Simulation summary

formula, space group, method, logarithmic volume derivative of the magnetic moment, B [GPa], experiment
Mn, "Im-3m, no. 229", r2SCAN, 0.56, 80.8, "Mn (cubic, I-43m): bulk modulus = 125 GPa (293 K, adiabatic)"
Ti3Fe4Ga, "P4/mmm, no. 123", r2SCAN, 2.52, 107, -
GdNiAl, "P-62m, no. 189", r2SCAN, 0.13, 93.0, -
Au2NbVS4, "P-6m2, no. 187", r2SCAN, 4.89, 82.8, -
CaFeNiP2, "I-4m2, no. 119", r2SCAN, 1.02, 51.4, -
MgFeSn2, "Cmcm, no. 63", r2SCAN, 1.51, 62.0, -
FeNi2Zn, "I4/mmm, no. 139", r2SCAN, 0.46, 182, -
Y2TiZnAs2O2, P-4m2, r2SCAN, 9.74, 85.8, -
LaZr2Sn, "Cmcm, no. 63", r2SCAN, -1.57, 66.1, -
FePtSb4, "P2/m, no. 10", r2SCAN, 3.68, 86.4, -
MoFeRuZn, F-43m, r2SCAN, 1.69, 202, -
Ti6AuGa, "Pm-3, no. 200", r2SCAN, 5.85, 130, -
Zr3Mn2Ag, "P4/mmm, no. 123", r2SCAN, 0.94, 89.0, -
CaCoRhGe2, "I-4m2, no. 119", r2SCAN, 14.9, 99.7, -
CoNi2PdN, "P4/mmm, no. 123", r2SCAN, 0.92, 215, -
CoIrCuSi, "F-43m, no. 216", r2SCAN, 1.99, 228, -